First-principles data

LaRhNiAl2 (Cmme), Ir_{Rh} center, 1 of 6 replaced by PBEsol → substitution energy 0.10 eV
TiSn4S2Se8 (P3m1), Cl_{S} center (site 2 of 2), 1 of 6 replaced by rVV10 (remark: doubtful) → substitution energy -0.58 eV
CaRh2GaSi (P4/nmm), Cu substituting for Ga, 1 in 6 by HSE06 (remark: doubtful: it includes the strain energy of another functional's geometry) → substitution energy 1.09 eV
CrMn2Si (Fm-3m), Co substituting for Mn, 1 in 16 by LDA (remark: doubtful: it includes the strain energy of another functional's geometry) → substitution energy -0.16 eV
HfTaSnS6 (P3m1), Se substituting for S (site 3 of 6), 1 in 24 by HSE06+D3(BJ) → substitution energy 0.41 eV
La2Ir4NiGe3 (P-4m2), Ag substituting for Ir (site 2 of 3), 1 in 12 by r2SCAN → substitution energy 1.53 eV
Ga4N2AsSb (P-4m2), Te_{Sb} center, 1 of 4 replaced by rev-vdW-DF2 (remark: doubtful: it includes the strain energy of another functional's geometry) → substitution energy -0.15 eV
A15 Cr3Pt (Pm-3n), Sn_{Pt} center, 1 of 8 replaced by MACE-MPA-0 (machine-learned potential) → substitution energy 1.32 eV
Sr3IrN3 (P63/m), O substituting for N, 1 in 12 by HSE06 → substitution energy -2.96 eV
Al2Te2BrI (Cm), As substituting for Te (site 1 of 2), 1 in 12 by r2SCAN+D3(BJ) → substitution energy 1.72 eV
ZrTe3 (P21/m), P substituting for Te (site 3 of 3), 1 in 24 by HSE06+D3(BJ) → substitution energy 1.94 eV
Ga2Se2Te (I41md), Al substituting for Ga, 1 in 12 by optPBE-vdW (remark: doubtful: it includes the strain energy of another functional's geometry) → substitution energy -0.72 eV
wollastonite-type calcium metagermanate, Cd_{Ge} center (site 2 of 3), 1 of 6 replaced by MACE-MPA-0 (machine-learned potential) → substitution energy 5.98 eV
TiNb2Si2 (P4/mbm), In_{Si} center, 1 of 12 replaced by r2SCAN-L (remark: doubtful: it includes the strain energy of another functional's geometry) → substitution energy 2.63 eV
Ba3CaRu2O9 (P-3m1), Hf_{Ba} center (site 1 of 2), 1 of 6 replaced by HSE06 (remark: doubtful: it includes the strain energy of another functional's geometry) → substitution energy -1.85 eV
A15 V3Co, Ca_{V} center, 1 of 24 replaced by PET-MAD-S 1.6 (machine-learned potential) → substitution energy 4.67 eV
fergusonite LuNbO4 (C2/c), Sn substituting for Lu, 1 in 4 by r2SCAN → substitution energy 7.50 eV
LaNi2Al3 (P6/mmm), Sr substituting for La, 1 in 9 by r2SCAN → substitution energy 1.27 eV
Ba4Mg3Zn (P4/mmm), In substituting for Zn, 1 in 4 by PBEsol (remark: doubtful) → substitution energy -0.68 eV
HgGa4Sb4Se (R3m), Zn_{Ga} center (site 4 of 4), 1 of 16 replaced by r2SCAN+rVV10 (remark: doubtful: it includes the strain energy of another functional's geometry) → substitution energy 0.45 eV
Ti4CoCu3 (P4mm), Ag_{Cu} center (next to 2 Co, 6 Cu and 6 Ti), 1 of 12 replaced by r2SCAN → substitution energy 0.52 eV
MgTaRh2 (P4/mmm), Hf_{Ta} center, 1 of 8 replaced by r2SCAN → substitution energy -1.38 eV
Ti3Sn (Pm-3m), Al_{Sn} center, 1 of 8 replaced by rev-vdW-DF2 (remark: doubtful: it includes the strain energy of another functional's geometry) → substitution energy -0.24 eV
CdZnS2 (I-4m2), In substituting for Zn, 1 in 8 by LDA (remark: doubtful: it includes the strain energy of another functional's geometry) → substitution energy 1.21 eV